Computed values

When hexagonal ScZrSe$_3$ (P$\bar{6}$c2) is calculated with SevenNet-0 (machine-learned potential), the ΔE$_f$ is -1.5 eV/atom.
We ran HLE17 on tetragonal Mn$_2$FeAl$_3$ (1 1 0) (P4/mmm) (thickness t = 8.0 Å) (remark: doubtful) and found that its work function is 5.2 eV.
When a sheet of ScSbSeTe2 is calculated with r²SCAN, the ionization energy is 5.5 eV.
We ran rMS-RPBEl on tetragonal BaNiSi (1 0 1) (P4/nmm) (thickness t = 11.1 Å) and found that its density of states within about 0.2 eV of the Fermi energy is 0.710 states/eV per atom.
When Na6Np2O7N (Cmmm) (close pair) is calculated with r²SCAN (remark: doubtful: it includes the strain energy of another functional's geometry), the pair interaction energy (negative = attractive) is 0.215 eV.
We ran PBEsol on a Bi-for-Sb substitution in orthorhombic MgCuSb (Pnma) (1/16 substitution) and found that its density of states within about 0.4 eV of the Fermi energy is 0.153 states/eV per atom.
We ran PBEsol on monoclinic Mg$_2$Cd$_3$Se$_2$Te$_3$ (Cm) and found that its Debye temperature (elastic) is 178.2 K.
We ran r²SCAN on rhombohedral MgS$_2$ (11$\bar{2}$0) (R$\bar{3}$m) (thickness t = 3.9 Å) and found that its ionization energy is 5.9 eV.
We ran PBEsol+DMFT on tetragonal TiTa$_4$C$_4$ (I4/m) and found that its largest persistent d-electron local moment in the paramagnet is 0.192 μ_B.
When TaW2 (C2/m) is calculated with r²SCAN, the minimum atomic pair distance r$_{min}$ is 2.735 Å.
When a neutral P-on-Ga antisite (site 2 of 3) in orthorhombic InGa$_5$P$_4$As$_2$ (C222) (cell size N$_{atoms}$ = 24) is calculated with PBEsol, the calculated energy separation between the highest filled and lowest empty states is 0.000 eV.
We ran PBEsol on a K-for-Ta substitution in tetragonal Ta$_2$Si (I4/mcm) (1/16 substitution) and found that its density of states within about 0.4 eV of the Fermi energy is 0.571 states/eV per atom.
When KNaHg2Br6 (R-3) is calculated with r2SCAN+SOC (remark: doubtful), the harmonic mean of the directional hole effective masses is 1.435 m₀.
When monoclinic Pd$_8$SbP$_2$ (1 0 0) (C2/m) (thickness t = 3.5 Å) is calculated with PBEsol, the surface formation energy is 1.5 J/m^2.
When orthorhombic WRuCu$_2$Al$_6$ (Amm2) is calculated with PBEsol, the bulk elastic modulus is 146 GPa.
We ran r²SCAN on rhombohedral LaScFe$_2$O$_6$ (R3) and found that its lattice parameter a is 5.420 Å and its c-axis lattice parameter is 13.88 Å.
We ran GAM on Ca3InO (Pm-3m) and found that its density of states within about 0.4 eV of the Fermi energy is 0.483 states/eV per atom.
Measurements on undoped Se (P3121) find a band gap of 1.8 eV (0 K). When a Mg substitutional in trigonal Se (with 3.7% magnesium) is calculated with HSE06, the calculated largest spacing between adjacent energy levels near the Fermi level is 1.269 eV and the calculated energy separation between the highest filled and lowest empty states is 1.269 eV.
We ran optB88-vdW on tetragonal Pd$_4$GeSe$_8$ (I$\bar{4}$m2) and found that its density of states within about 0.4 eV of the Fermi energy is 0.542 states/eV per atom.
We ran BEEF-vdW on tetragonal NiAuSn$_4$ (1 0 1) (P4/mmm) (thickness t = 11.2 Å) and found that its work function is 4.3 eV.
We ran PBEsol on monoclinic Ca$_4$PtAu (0 0 1) (C2/c) (thickness t = 5.5 Å) and found that its work function is 2.8 eV.
We ran PET-OMat-S (machine-learned potential) on orthorhombic Ti$_3$TaNb$_2$Ge$_4$ (Amm2) and found that its atomic volume is 17 Å^3/atom.
When a neutral vacancy on the In sublattice (site 2 of 2) in tetragonal In$_3$BiTe$_4$ (I4/mmm) (vs. pure elements, 32 atoms/cell) is calculated with SG4 (remark: doubtful: it includes the strain energy of another functional's geometry), the ΔE$_f$ is 0.5 eV.
We ran optB88-vdW on neutral C in an interstitial position in cubic Ba$_4$CaSn$_3$O$_{12}$ (Im$\bar{3}$m) (vs. pure elements, 40 atoms/cell) (remark: doubtful: it includes the strain energy of another functional's geometry) and found that its ΔE$_f$ is -3.8 eV.